[r2SCAN] P_Sc at the Σ5 (310)[001] STGB in L1₂ Al3Sc, area per solute atom of 1.06 nm² (remark: not checked against measurements): effect of solute on work of separation, per solute atom, Rice-Wang (positive = cohesion-enhancing, negative = embrittling), without solute rearrangement to other surface sites = -0.30 eV, ΔW_sep (solute at its as-cleaved surface site) = -0.05 J/m², free-surface segregation energy ΔE_seg^FS in Al3Sc, relative to the solute on a substitutional bulk site, with the solute where cleavage leaves it (negative = segregation favored) = -1.89 eV